Formula & Space group & System & Theory & Result \\
\hline
Cd1 S3 Zn2 & Cmc21 & (010) slab & r²SCAN & surface energy γ 0.47 J/m2 \\
Bi1 La2 Pb1 & I41/amd & - & r2SCAN+rVV10 & shear modulus 26 GPa; elastic modulus 67 GPa \\
In1 Ni4 Zr1 & F-43m & (111) slab, same orientation, cut at a different position & r²SCAN & surface energy γ 1.99 J/m2 \\
Sn2Te5 & C2/m & - & G0W0 from r2SCAN (with r2SCAN's spin-orbit coupling added) & calculated smallest direct gap from G0W0 with spin-orbit coupling 0.82 eV; calculated difference between the direct and fundamental band gaps (G0W0+SOC) 0.41 eV \\
Sr15Cu32MgO32 & C2 & - & B3LYP & ρ 5.20 g/cc; decomposition energy ΔEd (compound minus competing phases) 18 meV per atom \\
Mo2 N3 & Cm & (111) slab & r²SCAN & surface energy γ 1.99 J/m2 \\
Al2 O5 Sr3 Te1 & P4/mmm & - & r²SCAN & mean atomic volume 15.1 A^3/atom \\
Mo2 O7 Sr1 & P-1 & - & r²SCAN & formation energy per atom -2.45 eV/atom \\